Nd₂Zn₁₇ (R-3m); r²SCAN; unscreened free-carrier plasma energy ħω_p 4.28 eV; lowest principal unscreened plasma frequency 4.20 eV; position of the lowest plasmon resonance 12.51 eV; solar energy absorption of an opaque layer 36 %; VLT (10 nm film) 13 %; width of the hyperbolic frequency range 0.00 eV